Calculated properties

At the r2SCAN+rVV10 level, ScZr2Bi (P4/mmm, tetragonal) shows a modulus of elasticity in shear of 36 GPa and a Young's modulus (Y) of 96 GPa. At the r2SCAN meta-GGA level, γ′-Ni3Al (Pm-3m, cubic) shows a modulus of elasticity in shear of 102 GPa and a Young's modulus (Y) of 261 GPa. As measured, Ni3Al (Pm-3m) has a shear modulus of 77 GPa (γ', polycrystalline average) and a Young's modulus of 201 GPa (γ', polycrystalline average). According to r2SCAN meta-GGA, PrIr4Ga (Pmma, orthorhombic) has a modulus of elasticity in shear of 88 GPa and a Young's modulus (Y) of 231 GPa. According to r2SCAN meta-GGA, Zr4Zn2O (C2/m, monoclinic) has a modulus of elasticity in shear of 72 GPa and a Young's modulus (Y) of 182 GPa. At the r2SCAN meta-GGA level, CsLaO2 (R-3m, rhombohedral) shows a modulus of elasticity in shear of 34 GPa and a Young's modulus (Y) of 87 GPa. According to r2SCAN meta-GGA, Mo5B6 (Cmmm, orthorhombic) has a modulus of elasticity in shear of 200 GPa and a Young's modulus (Y) of 498 GPa. At the r2SCAN meta-GGA level, Li3Zn2Be8B3O16 (P-4, tetragonal) shows a modulus of elasticity in shear of 119 GPa and a Young's modulus (Y) of 298 GPa. At the r2SCAN meta-GGA level, Mn5FeCo2Ni4 (P4/mmm) shows a modulus of elasticity in shear of 81 GPa and a Young's modulus (Y) of 208 GPa. At the r2SCAN meta-GGA level, PbY2SnTa2O12 (P2/c, monoclinic) shows a modulus of elasticity in shear of 64 GPa and a Young's modulus (Y) of 165 GPa. According to r2SCAN meta-GGA, BiMgZnInO6 (R3, rhombohedral) has a modulus of elasticity in shear of 69 GPa and a Young's modulus (Y) of 179 GPa. According to r2SCAN meta-GGA, Co3Ni (Pmma) has a modulus of elasticity in shear of 107 GPa and a Young's modulus (Y) of 277 GPa. According to DFT (PBEsol), MgHf2Ti2Hg4B4 (P-3m1, trigonal) has a modulus of elasticity in shear of 66 GPa and a Young's modulus (Y) of 168 GPa. At the r2SCAN meta-GGA level, LuB3 (Pmma, orthorhombic) shows a modulus of elasticity in shear of 169 GPa and a Young's modulus (Y) of 389 GPa. At the r2SCAN meta-GGA level, TiWB3 (Cmcm) shows a modulus of elasticity in shear of 247 GPa and a Young's modulus (Y) of 584 GPa. At the r2SCAN+rVV10 level, Al2Si8C9O (P3m1, trigonal) shows a modulus of elasticity in shear of 161 GPa and a Young's modulus (Y) of 384 GPa. At the r2SCAN meta-GGA level, W4Mn3Fe5 (P-6m2) shows a modulus of elasticity in shear of 114 GPa and a Young's modulus (Y) of 289 GPa.